First-principles data

Crystal & Space group & System & Functional & Remark & ⁶⁷Zn Fermi contact parameter a [MHz] & ⁶⁷Zn dipolar hyperfine coupling T (A∥ = a_iso + 2T) [MHz] \\
\hline
monoclinic InGaZnO4 & P2/m, monoclinic & defect pair of a Sn substitutional on Ga and an O interstitial (Sn(Ga)–O(i)), Ga and Zn ordered in rows, charge 0, spin 1/2, about C1 symmetry, nucleus: Zn with 5 O at 1.94 to 2.14 Å, 2.14 Å from the atom with the most spin, mean of 2 alike & DD-PBE0 on HSE06 geometries & this charge is never the stable one; the isotropic part lacks core polarization & -24.5 & 0.81 \\